Calculated properties

[transition-state theory on rev-vdW-DF2//r²SCAN+rVV10] amorphous SiO2 surface bearing 4.1 OH groups per nm², reaction O-H* + Ru(EtCp)(dmpd) → O-Ru(EtCp)* + Hdmpd (Ru(EtCp)(dmpd) = (2,4-dimethylpentadienyl)(ethylcyclopentadienyl)ruthenium) at a full inhibitor layer of (dimethylamino)trimethylsilane (bound by SiMe3(NMe2) + H* → SiC3H9* + C2H7N; 2.8 per nm²), less one molecule per cell,, A = 1.45 nm², P = 10 Pa (remark: not checked against measurements; one patch of a glass that a learned potential made; the slab has a lower form; with estimated vibrations): Arrhenius activation energy for product desorption into the gas phase at 250 °C = 1.02 eV, log10 k in s⁻¹ for the product desorption step at 250 °C = 9.8